Computed values

Within rev-vdW-DF2, Rh(CH2CHCH2)(CH2CHCH)(a) → Rh(CH2CHCH2)(a) + CH2CHCH(a) on the rhodium (211) surface (remark: the saddle has no imaginary mode on a rigid slab) is found to have a d(Rh–C) at the transition state for the bond being cleaved of 2.85 Å, a total net Bader charge of the adsorbed species in the TS geometry of -0.36 e and a ΔZPE‡ (forward) of 0.03 eV.
Within rev-vdW-DF2, the reaction Rh(CO)* → Rh* + CO* on Si-terminated MnP-type RhSi(011) (axes b < a < c) is found to have a d(Rh–C) at the transition state for the bond being cleaved of 2.69 Å, a rigid-slab imaginary frequency at the first-order saddle point, given as a positive number of 41 cm-1, a total net Bader charge of the adsorbed species in the TS geometry of -0.64 e and a ΔZPE‡ (forward) of -0.02 eV.